DFT results

rock salt hafnium nitride (space group Fm-3m) by HSE -> density of states within about 0.4 eV of the Fermi level 0.251 states/eV per atom
Cu21SiGe2 (space group Immm) by GGA-PBEsol -> density of states within about 0.4 eV of the Fermi level 0.293 states/eV per atom, shear modulus (Hill average) 53.64 GPa, Young's modulus (Hill average) 145.0 GPa, highest zone-centre vibration of the computed cell 281.2 cm⁻¹, energy of mixing from Cu7Si and Cu7Ge in the Fm-3m structure -0.537 meV/atom, Poisson's ratio (Hill average) 0.352
Ga2GeBi (space group I-42d), neutral argon interstitial defect, cell size N_atoms = 32 by r²SCAN -> density of states within about 0.4 eV of the Fermi level 0.324 states/eV per atom
CaPt2In7 (space group I4/mmm), neutral In vacancy (5-fold site), 30-atom cell by vdW-DF-cx -> density of states within about 0.4 eV of the Fermi level 0.406 states/eV per atom
CaPt2ZnSi (space group P4/nmm), neutral vacancy on the platinum sublattice (5-fold site), cell size N_atoms = 30 by optB88-vdW -> density of states within about 0.4 eV of the Fermi level 0.488 states/eV per atom
TaRu5Al4 (space group P-1) by GGA-PBEsol -> density of states within about 0.4 eV of the Fermi level 0.620 states/eV per atom
CaLa2Cu4Si4 (space group Immm) by N12 -> density of states within about 0.4 eV of the Fermi level 0.448 states/eV per atom
L12 TiCo3, substitutional hafnium on the titanium site, sublattice concentration 1/8 by r²SCAN (remark: doubtful) -> density of states within about 0.4 eV of the Fermi level 0.752 states/eV per atom, spin polarisation near the Fermi level -87.48 %, net spin moment of the cell 23.1 μB, largest spin moment on one atom 1.359 μB
WPt5 (space group Cmmm) by GGA-PBEsol -> density of states within about 0.4 eV of the Fermi level 0.886 states/eV per atom
TiTa2V3C3 (space group P3m1), substitutional nitrogen on the carbon site (site 2 of 3), doped with 8.33% nitrogen by r²SCAN -> density of states within about 0.4 eV of the Fermi level 0.538 states/eV per atom
Ta3WMo8 (space group P1), neutral vacancy on the tantalum sublattice (site 1 of 3), cell size N_atoms = 24 by GGA-PBEsol -> density of states within about 0.4 eV of the Fermi level 0.672 states/eV per atom
CaYNi2As2 (space group P-3m1), substitutional lanthanum on the calcium site, sublattice concentration 1/4 by EV93 -> density of states within about 0.4 eV of the Fermi level 0.515 states/eV per atom